Computed values

Formula  Space group  System  Method  Donor ionization energy ΔE_D from the conduction band edge [eV]  Acceptor charge transition level referenced to the VBM [eV]  Ionization energy of the deepest defect level, measured from the nearer band edge [eV]
Cu2HgSiTe3S  Cm  N at an interstitial site  r2SCAN+rVV10, against HSE06's band edges  0.71  0.49  0.29